With r2SCAN meta-GGA, we obtain for KLiN₂H₄S₂O₆ [P2₁] a mean Bader basin volume (K) of 20.0 Å³, a mean Bader basin volume (Li) of 3.1 Å³, a mean Bader basin volume (N) of 15.8 Å³, a mean Bader basin volume (H) of 3.2 Å³, a mean Bader basin volume (S) of 3.9 Å³ and a mean Bader basin volume (O) of 17.9 Å³. With r2SCAN+rVV10, we obtain for RbNa₃Tl₂I₆ [C2/m] a mean Bader basin volume (Rb) of 29.0 Å³, a mean Bader basin volume (Na) of 10.5 Å³, a mean Bader basin volume (Tl) of 34.1 Å³ and a mean Bader basin volume (I) of 54.9 Å³. With r2SCAN meta-GGA, we obtain for Hf₄NbRu₅ [P4/mmm] a mean Bader basin volume (Hf) of 12.7 Å³, a mean Bader basin volume (Nb) of 13.7 Å³ and a mean Bader basin volume (Ru) of 20.3 Å³. With r2SCAN meta-GGA, we obtain for AgIn [P2₁/m] a mean Bader basin volume (Ag) of 20.4 Å³ and a mean Bader basin volume (In) of 21.5 Å³.